First-principles data

## Bi2NiInO6 [Pc]
r2SCAN+U results
magnitude of the Ni spin magnetic moment with spin-orbit coupling: 1.69 μ_B

## YbMnF6 [P-1]
r2SCAN+U results
magnitude of the Yb spin magnetic moment with spin-orbit coupling: 0.85 μ_B
magnitude of the Mn spin magnetic moment with spin-orbit coupling: 3.29 μ_B
spin contribution to the total magnetic moment with SOC: 3.08 μB per formula unit